DFT results

Cu2O (space group Pn-3m), vacancy-H pair (V_O–H_i), charge +1 / DFT-r2SCAN (remark: such values missed their lab check, which had only other elements; the H fills the vacancy) / initial-state chemical shift of the Cu 2p binding energy with respect to the defect-free host, averaged over 4 atoms located 1.6 Å from the center of the defect 0.95 eV / defect-induced change in the 2p binding energy of one copper atom 3.4 Å from the center of the defect (initial-state model, relative to the perfect crystal) 0.69 eV / initial-state Cu 2p core-level binding energy shift relative to the pristine crystal, averaged over 8 atoms at 3.5 Å from the defect center (lower value of 2 inequivalent site types at that distance) 0.68 eV / copper 2p initial-state chemical shift in binding energy, referenced to the perfect lattice and averaged over the 2 atoms in the higher-valued of 2 distinct sets lying 3.5 Å from the centre of the defect 0.71 eV